Simulation summary

## bare Cu2O(111), surface Cu atom (bonded to O; 1.2 Å below the adsorbate-free surface's top heavy atom) beside reacted AlMe2(OiPr) (split into C4H10AlO (on Cu and O) and CH3 (on O)), coverage 0.81 per nm²
PBEsol ΔSCF on r2SCAN+rVV10 geometries results
remark: its lab check passed, but had no case like this; another termination may be more stable; the surface is metastable, as it has a lower form; includes a rearrangement of the slab; other products may be lower; less sure for a transition metal in a compound
XPS chemical shift of Cu 2p3/2 from the substrate component: 0.04 eV